Simulation summary

Compound & Space group & System & Method & Remark & Energy of the lowest plasmon for the best-conducting or the mean polarisation [eV] \\
\hline
HgTh$_{3}$C & No. 221 & wavelength: 450, thickness: 10 & PBEsol, for the best-conducting or the mean polarisation & - & 11.27 \\
Ni$_{2}$YGe$_{2}$ & No. 139 & - & r2SCAN+rVV10, for the best-conducting or the mean polarisation & - & 17.15 \\
Na7HgCd & F222 & - & r2SCAN, for the best-conducting or the mean polarisation & - & 6.85 \\
Nb$_{2}$HfC$_{3}$ & No. 164 & wavelength: 633, thickness: 10 & PBEsol, for the best-conducting or the mean polarisation & above a zero of ε1 at 1.88 eV that is too damped to count & 21.94 \\
Na2PtP & Cmcm & - & r2SCAN+rVV10, for the best-conducting or the mean polarisation & - & 11.60 \\
CrB-type scandium monosilicide & No. 63 & - & r2SCAN+rVV10, for the best-conducting or the mean polarisation & - & 16.38 \\
WO2F & P4/mmm & - & r2SCAN+rVV10, for the best-conducting or the mean polarisation & - & 2.79 \\
Pd$_{2}$LiNa & No. 187 & wavelength: 633, thickness: 10 & r2SCAN, for the best-conducting or the mean polarisation & - & 7.20 \\
RuHfP & No. 62 & - & r2SCAN, for the best-conducting or the mean polarisation & above a zero of ε1 at 0.87 eV that is too damped to count & 22.13 \\
Al$_{2}$Pt$_{2}$Mg & No. 164 & wavelength: 633, thickness: 10 & PBEsol, for the best-conducting or the mean polarisation & above a zero of ε1 at 2.12 eV that is too damped to count & 16.25 \\
Cu$_{2}$LiO$_{3}$ & No. 59 & - & r2SCAN, for the best-conducting or the mean polarisation & above a zero of ε1 at 1.96 eV that is too damped to count & 5.32 \\
SrNi2Si2 & I4/mmm & - & r2SCAN, for the best-conducting or the mean polarisation & - & 15.16 \\
C14 Ir$_{2}$Mg & - & - & r2SCAN, for the best-conducting or the mean polarisation & above a zero of ε1 at 0.81 eV that is too damped to count & 16.74 \\
hafnium tritelluride & No. 12 & - & r2SCAN, for the best-conducting or the mean polarisation & - & 17.88 \\
In$_{4}$IrBa & No. 51 & - & r2SCAN, for the best-conducting or the mean polarisation & - & 11.76 \\
Ir$_{3}$LuB$_{2}$ & No. 191 & - & r2SCAN, for the best-conducting or the mean polarisation & - & 22.81 \\
PdBaAs$_{2}$ & No. 63 & - & r2SCAN, for the best-conducting or the mean polarisation & - & 12.11 \\
Cu$_{6}$BaP$_{2}$ & No. 123 & - & r2SCAN+rVV10, for the best-conducting or the mean polarisation & - & 12.84 \\
Tl$_{3}$BaGe & No. 107 & wavelength: 532, thickness: 10 & PBEsol, for the best-conducting or the mean polarisation & - & 9.56 \\
ZnTi$_{3}$C & No. 221 & wavelength: 633, thickness: 10 & PBEsol, for the best-conducting or the mean polarisation & above a zero of ε1 at 0.59 eV that is too damped to count & 15.69 \\
SnNiMg & No. 216 & - & r2SCAN, for the best-conducting or the mean polarisation & - & 14.35 \\
IrBa & No. 194 & wavelength: 633, thickness: 10 & r2SCAN+rVV10, for the best-conducting or the mean polarisation & - & 8.93 \\
Nb2NS2 & P-3m1 & wavelength: 633, thickness: 10 & r2SCAN, for the best-conducting or the mean polarisation & - & 8.36 \\
KZn2Bi2 & I4/mmm & - & r2SCAN+rVV10, for the best-conducting or the mean polarisation & - & 1.72 \\
HgMg$_{2}$Ca$_{2}$ & No. 139 & - & r2SCAN, for the best-conducting or the mean polarisation & - & 9.29 \\
MgAl2 & I41/amd & - & r2SCAN, for the best-conducting or the mean polarisation & - & 14.41 \\
AlPdLu & No. 189 & - & r2SCAN, for the best-conducting or the mean polarisation & - & 15.15 \\
VNiSb & F-43m & - & r2SCAN, for the best-conducting or the mean polarisation & - & 16.26 \\
CrB-type strontium monosilicide & - & - & r2SCAN, for the best-conducting or the mean polarisation & - & 12.18 \\
Cd$_{2}$Lu & No. 191 & wavelength: 550, thickness: 10 & r2SCAN+rVV10, for the best-conducting or the mean polarisation & - & 5.30 \\
InCd$_{2}$Li$_{2}$ & No. 166 & - & r2SCAN, for the best-conducting or the mean polarisation & - & 9.32 \\
Zr2SiAs3 & P-4m2 & - & r2SCAN+rVV10, for the best-conducting or the mean polarisation & - & 19.25 \\